Calculated properties

formula & system & method & remark & substitutional fluorine energy relative to the most stable fluorine state there [eV] & energy of the F_Cu–v_Cu pair above the most favourable F configuration there [eV] & E(F_i) − E(most stable F state there) [eV] \\
\hline
diffusion of F in the plane of the coincidence interface of Cu(111) with Si-terminated 3C-SiC(111) & matched at 13:9 surface cells, rotated by 13.9°, SiC strained by -1.4% and -1.4% & RPBE & the same calculation in r2SCAN missed its lab check; an idealized interface & 0.00 & 0.33 & 0.97 \\